## Rb2HfO3 in Cmcm
r2SCAN0 results
ε∞: 2.80
min ω_opt(Γ): 15 1/cm
highest phonon frequency at Γ with the non-analytical term correction: 769 1/cm

## MoO3 in P31c
HSE results
ε∞: 4.79
min ω_opt(Γ): 86 1/cm
highest phonon frequency at Γ with the non-analytical term correction: 1038 1/cm
lab value: MoO3 (Pnma): electronic permittivity 5 (300 K, average over directions)

## wurtzite beryllium telluride in P63mc, no. 186
HSEsol results
ε∞: 6.82
min ω_opt(Γ): 69 1/cm
highest phonon frequency at Γ with the non-analytical term correction: 522 1/cm
lab value: BeTe (zinc blende, F-43m): electronic permittivity 7 (298 K, infrared reflection)

## TlYO3 in P-3c1, no. 165
r²SCAN results
ε∞: 4.89
min ω_opt(Γ): -164 1/cm
highest phonon frequency at Γ with the non-analytical term correction: 590 1/cm

## TaVO5 in P4/n, no. 85
r2SCAN+U results
ε∞: 5.04

## FeTi6SbO16 in P2, no. 3
HSE06, on the structure from r2SCAN+U results
ε∞: 5.60

## SrGa2As2O in Pmn21, no. 31
r2SCANh results
ε∞: 7.34
min ω_opt(Γ): 52 1/cm
highest phonon frequency at Γ with the non-analytical term correction: 615 1/cm

## HfTi2O6 in P42/mnm, no. 136
HSE results
ε∞: 5.30
min ω_opt(Γ): -67 1/cm
highest phonon frequency at Γ with the non-analytical term correction: 823 1/cm

## As2Te2Se in R-3m, no. 166
HSE06+D3 results
ε∞: 27.08
min ω_opt(Γ): 53 1/cm
highest phonon frequency at Γ with the non-analytical term correction: 241 1/cm

## TlPb2InSe4 in C2/m, no. 12
r²SCAN results
ε∞: 11.63
frequency of the lowest-lying optical mode: 37 1/cm
highest phonon frequency at Γ with the non-analytical term correction: 176 1/cm
maximum refractive index n over all polarization directions: 3.57
mean Born effective charge Z* of indium: 4.38 e

## Rb6Mn2ZrO2F10 in I4/mmm
PBEsol+U results
ε∞: 2.59
frequency of the lowest-lying optical mode: 24 1/cm
highest phonon frequency at Γ with the non-analytical term correction: 523 1/cm
largest principal Born effective charge of Zr: 6.92 e
maximum refractive index n over all polarization directions: 1.64

## Pr3HfAs2F7 in P63/mmc, no. 194
r²SCAN results
ε∞: 7.87
frequency of the lowest-lying optical mode: 24 1/cm
highest phonon frequency at Γ with the non-analytical term correction: 476 1/cm
maximum refractive index n over all polarization directions: 3.11
largest principal Born effective charge of Hf: 7.30 e

## CoTiTa2O8 in Cmmm, no. 65
HSE06, on the structure from r2SCAN+U results
ε∞: 5.18

## Zn2Ti3O8 in P-1, no. 2
PBE0 results
ε∞: 4.69
min ω_opt(Γ): 75 1/cm
highest phonon frequency at Γ with the non-analytical term correction: 813 1/cm

## Mg2W3O8 in P63mc, no. 186
r²SCAN results
ε∞: 5.11
min ω_opt(Γ): 61 1/cm
highest phonon frequency at Γ with the non-analytical term correction: 845 1/cm

## Lu2Si2O7 (lutetium pyrosilicate) in P-31m, no. 162
r2SCAN0 results
ε∞: 2.61
min ω_opt(Γ): 33 1/cm
highest phonon frequency at Γ with the non-analytical term correction: 1291 1/cm